Calculated properties

B2TeO6 [P2_1/c]
functional: r2SCAN
computed bandgap energy: 4.25 eV